First-principles data

Formula; Space group; Case; Method; Remark; Result
SrLaSi4; I-4m2; (1 0 0)-oriented surface, thickness t = 8.7 Å; HSE06; -; electronic DOS in a window of about ±0.2 eV centered on the Fermi energy 0.368 states/eV per atom
ScPdAu4; C2/m; (010) surface, 4.3 Å film; HSE06; -; electronic DOS in a window of about ±0.2 eV centered on the Fermi energy 0.459 states/eV per atom
CoPt5; Cmmm; (1 0 0)-oriented surface, thickness t = 7.7 Å; r²SCAN; -; "electronic DOS in a window of about ±0.2 eV centered on the Fermi energy 1.008 states/eV per atom; spin polarisation of the electronic states near the Fermi level -8.10 %; maximum spin magnetic moment on a single atom 2.350 Bohr magnetons"
Hf4Zr3Ti; Pmn2_1; (1 1 0)-oriented surface, thickness t = 10.6 Å; r2SCAN+SOC; -; electronic DOS in a window of about ±0.2 eV centered on the Fermi energy 1.283 states/eV per atom
Ca2Mg3Ag; P6_3/mmc; (10-10)-oriented surface, thickness t = 10.5 Å; LDA; -; electronic DOS in a window of about ±0.2 eV centered on the Fermi energy 0.785 states/eV per atom
Fe2Ir5Ni2; C2/m; (110) surface, 10.6 Å film; r²SCAN; not the ground state; "electronic DOS in a window of about ±0.2 eV centered on the Fermi energy 1.046 states/eV per atom; spin polarisation of the electronic states near the Fermi level -16.85 %; maximum spin magnetic moment on a single atom 3.289 Bohr magnetons"
Ti6NiAs2; -; slab model of the (10-10) surface, around 12 Å in thickness, indices relative to the ordered structure's axes, outermost Ti exchanged for Nb; GGA-PBEsol; -; electronic DOS in a window of about ±0.2 eV centered on the Fermi energy 1.087 states/eV per atom
Ta4W5; I4/mmm; (101) surface, 9.1 Å film; r2SCAN+SOC; -; electronic DOS in a window of about ±0.2 eV centered on the Fermi energy 0.790 states/eV per atom
B20 PtAl; -; (0 0 1)-oriented surface, thickness t = 4.9 Å; GGA-PBEsol; doubtful; electronic DOS in a window of about ±0.2 eV centered on the Fermi energy 0.394 states/eV per atom
Ta6W5Ru; Immm; (0 0 1)-oriented surface, thickness t = 20.3 Å; r²SCAN; doubtful; electronic DOS in a window of about ±0.2 eV centered on the Fermi energy 0.589 states/eV per atom
AlSn4; -; slab model of the (001) surface, ~13 Å thick, outermost Sn replaced by In; r²SCAN; -; electronic DOS in a window of about ±0.2 eV centered on the Fermi energy 0.470 states/eV per atom
MoRuGe; -; slab model of the (11-20) surface, around 8 Å in thickness, indices relative to the ordered structure's axes, outermost Ru exchanged for W; HSEsol; -; electronic DOS in a window of about ±0.2 eV centered on the Fermi energy 0.445 states/eV per atom
Hf2AlC MAX phase; P63/mmc; (11-20) surface, 6.5 Å film; HSE06; -; electronic DOS in a window of about ±0.2 eV centered on the Fermi energy 0.454 states/eV per atom
Hf4RuRh3; I4/mmm; (1 0 0)-oriented surface, thickness t = 6.8 Å; GGA-PBEsol; -; electronic DOS in a window of about ±0.2 eV centered on the Fermi energy 0.741 states/eV per atom
TiCo; Pnma; (1 0 0)-oriented surface, thickness t = 13.0 Å; optB88-vdW; -; electronic DOS in a window of about ±0.2 eV centered on the Fermi energy 0.839 states/eV per atom
ZrTiAs2; P-3m1; (11-20)-oriented surface, thickness t = 7.4 Å; LDA; -; electronic DOS in a window of about ±0.2 eV centered on the Fermi energy 0.747 states/eV per atom